Calculated properties

zinc silicon nitride (ZnSiN₂) (space group P3m1, trigonal), (112̄0) plane strained biaxially by +3% by PET-MAD-S 1.6 (machine-learned potential) -> atomic volume 10.9 Å³ per atom
Sc₂Ru₃Ni₃C₂ (space group P4̄m2, tetragonal) by DFT-r2SCAN -> atomic volume 12.4 Å³ per atom
ZnMnS₂ (space group Cm, monoclinic) by PET-OMat-S (machine-learned potential) -> atomic volume 21.2 Å³ per atom
ordered Sn₀.₅Si₀.₅O₂ (space group I4̄, tetragonal) by MACE-MPA-0 (machine-learned potential) -> atomic volume 18.6 Å³ per atom
Pb₃SSe₂ (space group I4/mmm, tetragonal) by optB88-vdW -> atomic volume 29.3 Å³ per atom
KLaAl₂As₂ (space group Pm, monoclinic) by PET-OMAD-S (machine-learned potential) -> atomic volume 30.5 Å³ per atom
Zr₄Al₃ (space group P6/mmm, hexagonal), (0001) plane strained biaxially by -1.2% by DFT-PBEsol -> atomic volume 19.0 Å³ per atom
BaYCu2O5 (space group P4/mmm), -2.25% biaxial strain in the (001) plane by DFT-PBE -> atomic volume 12.5 Å³ per atom